DFT results

We ran r2SCAN on ordered VSe₀.₅S₁.₅ (space group C2/m, no. 12) and found that its Curie temperature (Tc) is 317 K.